Calculations on gaseous Si(OH)3(OEt)⁺ (doublet, cation of: ethoxytrihydroxysilane) with ωB97X-D3(BJ) yield a Hirshfeld spin population on the ethoxo ligand of 0.94.